A vacancy–O defect pair (Va_Si–O_C) in 4H-SiC (4H host, C-sublattice h site and Si-sublattice k site, +1 charge state, spin-3/2, near-Cs symmetry) was studied in HSE06 (remark: a state with opposed spins is lower; not HSE06's ground state), where its sum of C atomic spin populations equals 2.80 electrons, its sum of O atomic spin populations equals 0.02 electrons and its sum of Si atomic spin populations equals 0.18 electrons.